Fe-Co-Ga compound FeCo3Ga2 (space group P-3m1, #164), (10-10) slab, FeCo2Ga-terminated, with Co2Ga2 beneath by r2SCAN → E_surf 2.34 J/m^2
CuAlSeS (space group I212121), (011) surface, ending in Se over Al, from the bulk band edges by HSE06 → ionization potential 6.09 eV
antifluorite dimagnesium silicide, (111) slab, Mg-terminated, with Si beneath by r2SCAN → tensile surface stress τ averaged over in-plane directions 0.6 N/m
Pb0.371Zn0.629Te (space group F-43m, #216), chemically disordered alloy by r2SCAN+rVV10 (remark: The cell didn't keep the structure that is given, since its atoms moved up to 1.3 Å from their sites and it was strained by 11%, so its values are those of a distorted form) → cell volume per atom 31.7 Å³/atom